Calculated properties

Within r2SCAN meta-GGA, Rh6Ga5Ge (Cmmm) is found to have an electronic density of states at the Fermi level N(EF) of 0.36 per eV per atom.

Within r2SCAN meta-GGA, MgZrNiRh (F-43m) is found to have an electronic density of states at the Fermi level N(EF) of 0.64 per eV per atom.

Within r2SCAN+rVV10, BaY4Te6 (Cmcm) is found to have an electronic density of states at the Fermi level N(EF) of 0.36 per eV per atom.

Within r2SCAN meta-GGA, LaRu3B2 (P6/mmm) is found to have an electronic density of states at the Fermi level N(EF) of 0.62 per eV per atom.